Calculated properties

Calculations on Co in P63/mmc, #194 (under a constant hydrostatic tension of 2 GPa, in tension along [2-1-10], other stresses relaxed, stress and strain counted from the hydrostatic state) with RPBE yield a tensile Cauchy stress σ at a strain of 1% of 2.18 GPa, a tensile Cauchy stress σ at a strain of 2.5% of 4.87 GPa, a tensile Cauchy stress σ at a strain of 5% of 7.82 GPa, a tensile Cauchy stress σ at a strain of 6.2% of 8.46 GPa, a tensile Cauchy stress σ at a strain of 6.8% of 8.47 GPa and a tensile Cauchy stress σ at a strain of 7.5% of 8.42 GPa.
With HSE06 on r2SCAN geometries, we obtain for a Zn atom (neighbours O at 1.87, 1.89 and 1.99 Å; nearest metal Zn at 2.66 Å; 2.62 Å from the defect) at an O vacancy (charge +2; the missing O was bonded to 2 In and 2 Zn; nearest metals In at 2.5 Å, Zn at 2.6 Å, Zn at 2.6 Å, Zn at 2.6 Å and In at 2.7 Å) in non-crystalline In–Ga–Zn oxide with [In]:[Ga]:[Zn] = 5:1:6 (remark: such values missed their lab check; a learned potential made the glass) a QCC C_Q for Zn-67 of 48.4 MHz and an EFG tensor asymmetry of 0.62.
Calculations on interstitial Ge in diamond cubic Si in Fd-3m (net spin 1 μB at charge +1 and 0 μB at charge 0, in a metastable form at charge +1) with HSE06 (remark: one charge is never the lowest (negative U); such barriers missed their lab check, and real ones can be far lower) yield a ΔE_b for e⁻ capture (Marcus), initial charge state +1 of 0.26 eV and an activation barrier for capture of a hole at charge 0, Marcus model of 0.00 eV.
With HSE06, we obtain for a vacancy of As next to a vacancy of Ga in zinc-blende GaAs in F-43m (charge +1, spin 1/2, about Cs symmetry, nucleus: As with 3 Ga at 2.45 Å, with the most spin) (remark: sensitive to the k-mesh; the isotropic part lacks core polarization; in a test radical the isotropic part was over 25% off the all-electron value) a smallest-magnitude principal value of the ⁷⁵As hyperfine tensor of 222 MHz, a ⁷⁵As principal hyperfine coupling constant of intermediate magnitude of 225 MHz and a ⁷⁵As A-tensor principal value A_3 (ordered by increasing magnitude) of 694 MHz.
Calculations on diffusion of interstitial Ru in TiB2 in P6/mmm, #191 with r²SCAN yield a net atomic charge of Ru from Bader analysis, lowest-energy state of -0.53 e, a m_Ru, lowest-energy state of 0.0 Bohr magnetons, a ground-state relaxation volume of 23.7 Å³, a shortest Ru-Ti distance in the lowest-energy state of 1.97 Å and a shortest Ru-B distance in the lowest-energy state of 2.02 Å.
With ωB97X-D3(BJ), we obtain for gaseous Mo(MeCp)(CO)(NO)⁻ (doublet, anion of: carbonyl(methylcyclopentadienyl)(nitrosyl)molybdenum) a Hirshfeld spin population of the CO ligand of 0.02 and a Hirshfeld spin population on the nitrosyl ligand of -0.12.
Calculations on the reaction OH* + phenol → OPh* + H2O on a-Al2O3 with a surface OH coverage of 7.2 per nm² (1.11 nm² cell, gas at 10 Pa) with transition-state theory on rev-vdW-DF2//r2SCAN+rVV10 (remark: this method missed its lab check on sticking probabilities; one patch of a glass that a learned potential made; the slab has a lower form) yield a log10 of the reverse rate constant in s⁻¹ at 250 °C of 11.5 and a log10 of the probability of reaction per gas-surface collision at 250 °C of -2.1.
With r2SCAN on r2SCAN+rVV10 geometries, we obtain for a surface O atom (bonded to H and Hf, and to Mo of the adsorbate; donating an H bond to O; 0.1 Å above the adsorbate-free surface's top heavy atom) beside intact adsorbed MoF6 on hydroxylated m-HfO2(-111) with terminal and bridging OH coverages of 2.3 and 2.3 nm⁻² (coverage 0.76 per nm²) (remark: partly dissociated, with a bond stretched by over 18%) a ground-state partial charge on O from Bader analysis of -1.21 e and an atoms-in-molecules (AIM) charge on O with the core vacancy present and its charge counted of -0.86 e.